Calculated properties

DD-RSH-CAM gives an Au_Ge center in α-quartz germanium dioxide (P3_121) a distance from the Au atom to its nearest neighbour, O (charge -3) of 1.97 Å and a displacement of the Au atom from the lattice site (charge -3) of 1.23 Å.

hybrid DFT (HSE06) predicts that an Au_Ta center in ferroelectric lithium tantalate (R3c) has a distance from the Au atom to its nearest neighbour, O (charge -2) of 1.98 Å, a displacement of the Au atom from the lattice site (charge -2) of 0.07 Å, a distance from the Au atom to its nearest neighbour, O (charge -3) of 2.10 Å, a displacement of the Au atom from the lattice site (charge -3) of 0.03 Å, a distance from the Au atom to its nearest neighbour, O (charge -4) of 2.00 Å and a displacement of the Au atom from the lattice site (charge -4) of 1.00 Å.